{"formula": "LaCuO3", "sg": "Ama2, No. 40", "case": "point defect Nd_La, substitution level 1/6", "xc": "HSE06", "calculated HOMO-LUMO gap [eV]": 1.892, "net spin magnetization integrated over the cell [μ_B]": 3, "largest local magnetic moment (spin contribution) [μ_B]": 2.867}
{"formula": "Pd2AgZn6", "sg": "P-62m", "xc": "PBEsol", "ΔHf [eV per atom]": -0.24}
{"formula": "Y5Pt2Ag", "sg": "Fmmm", "case": "Ir substituting for Pt, 1 in 8", "xc": "PBEsol", "near-Fermi-level density of states (DOS, window half-width ≈ 0.4 eV) [states/eV per atom]": 1.010}
{"formula": "Y5SiSe5", "sg": "P-1, No. 2", "case": "neutral point defect V_Y (site 2 of 3), calculated in a cell of 33 atoms", "xc": "PBEsol", "remark": "doubtful: it relaxed to a cell whose proportions differ from the given one's by over 8%", "near-Fermi-level density of states (DOS, window half-width ≈ 0.4 eV) [states/eV per atom]": 0.163}
{"formula": "LaYZn4Ga4", "sg": "Cmmm, No. 65", "xc": "PET-OMat-S (machine-learned potential)", "vt (polycrystal) [km s⁻¹]": 2.282, "Debye temperature ΘD from the average sound velocity [K]": 282.4}
{"formula": "Zr2Sn3S5Se5", "sg": "P3m1, No. 156", "case": "point defect Br_S (site 3 of 5), substitution level 1/15", "xc": "HSE06+D3(BJ)", "calculated HOMO-LUMO gap [eV]": 0.000}
{"formula": "In8P7As", "sg": "Amm2", "case": "neutral As-on-In antisite (site 1 of 6), 32-atom cell, from the pure elements", "xc": "PBEsol", "ΔEf [eV]": 1.85}
{"formula": "ScTiO", "sg": "P4/nmm", "case": "(110) surface, 6.6 Å film", "xc": "PBEsol", "near-Fermi-level density of states (DOS, window half-width ≈ 0.2 eV) [states/eV per atom]": 0.849}
{"formula": "Ti3VCN3", "sg": "R3m, No. 160", "xc": "vdW-DF-C09", "calculated energy band gap [eV]": 0.00}
{"formula": "WHfTe4", "sg": "Cm", "xc": "BEEF-vdW", "cell volume per atom [Å³ per atom]": 28.4}
{"formula": "HfW3N2", "sg": "P4mm, No. 99", "case": "neutral point defect V_N (next to 4 Hf and 2 W), calculated in a cell of 24 atoms", "xc": "HSE06", "near-Fermi-level density of states (DOS, window half-width ≈ 0.4 eV) [states/eV per atom]": 0.299}
{"formula": "Ga2Al3BAs6", "sg": "Pm, No. 6", "case": "neutral point defect V_Ga (site 1 of 2), 24-atom supercell, elemental reference states", "xc": "PET-OMAD-S (machine-learned potential)", "remark": "doubtful: the cell, or its vacuum, may be too small for this result", "ΔEf [eV]": 2.14}
{"formula": "HfPd5Cu2", "sg": "I4/mmm", "xc": "HSE06", "near-Fermi-level density of states (DOS, window half-width ≈ 0.2 eV) [states/eV per atom]": 0.187}
{"formula": "Hf3S2SeTe3", "case": "2D sheet", "xc": "TASK", "ionization potential (IP) [eV]": 4.94}
{"formula": "laitakarite (Bi4Se3)", "sg": "R-3m, No. 166", "case": "vanadium substitutional on Bi (3-fold site), substitution level 1/16", "xc": "LDA+U", "remark": "doubtful: the moment doesn't fit the electron count, so bands are partly filled on this k-mesh", "net spin magnetization integrated over the cell [μ_B]": 3.771, "largest local magnetic moment (spin contribution) [μ_B]": 2.870}
{"formula": "sodium orthogermanate", "sg": "P-1, No. 2", "case": "point defect H_O (site 2 of 4), substitution level 1/16", "xc": "r²SCAN+rVV10", "substitutional energy [eV]": 5.73}